{"compound": "C-type Y2O3", "system": "Si_Y-Si_Y, charge +1, spin 1/2, on the Y site with 6 O at a mean 2.28 Å and the Y site with 6 O at a mean 2.28 Å, about C1 symmetry, nucleus: Y with 6 O at 2.17 to 2.56 Å, with the most spin", "method": "DD-PBE0 on HSE06 geometries", "remark": "hardly checked against measurements for such a metal; this charge is never the stable one; the orbital term is left out, and may be large; the isotropic part lacks core polarization", "⁸⁹Y isotropic hyperfine coupling constant [MHz]": -106, "anisotropic ⁸⁹Y hyperfine parameter b (A∥ = a + 2b) [MHz]": -3.23}